Formula & Symmetry & Case & Method & Result \\
\hline
Mn3Sn & - & (0001) film, about 8 Å thick, with Ti for the outermost Mn & DFT (PBEsol) & D(E) averaged from about 0.2 eV below to about 0.2 eV above E$_{F}$ 0.944 states/eV per atom; spin polarization near the Fermi level -4.75 %; largest local magnetic moment (spin contribution) 1.774 μB \\
tetragonal TiNi$_{2}$AuZn$_{2}$ & P4mm & - & DFT (PBE) & D(E) averaged from about 0.2 eV below to about 0.2 eV above E$_{F}$ 0.760 states/eV per atom; elastic tensor component C$_{11}$ 140.5 GPa; elastic tensor component C$_{12}$ 146.6 GPa; elastic tensor component C$_{13}$ 126.6 GPa; elastic tensor component C$_{33}$ 169.9 GPa; elastic tensor component C$_{44}$ 71.76 GPa \\